First-principles data

| crystal | system | theory | remark | bonded C–H distance [Å] | bonded C–N distance [Å] | carbon–carbon bond length [Å] | height relative to the topmost heavy atom of the surface before adsorption [Å] |
|---|---|---|---|---|---|---|---|
| low-cristobalite SiO2 (101) facet terminated by single silanols at 4.9/nm² | C atom (in C3H10N, which has no bond to the surface; bonded to 2 H, N and C) of reacted HNEtMe (turned into C3H10N (with H from the slab, with no bond to the surface)), coverage 0.61 per nm² | r2SCAN+rVV10 | other products may be lower | 1.09 | 1.49 | 1.51 | 1.2 |